First-principles data

compound; space group; method; remark; mixing energy relative to MgHg2Cl6 and MgZn2Cl6 in the C2/m structure [meV/atom]
MgZnHgCl6; Cm; LDA (VWN); doubtful: it includes the strain energy of another functional's geometry; 7.589